Calculated properties

Crystal, Symmetry, Method, Field gradient Vzz (C) [×10²¹ V/m²], Field gradient's asymmetry (C)
HfTa₂AlC₂, No. 194, r²SCAN, 0.20, 0.00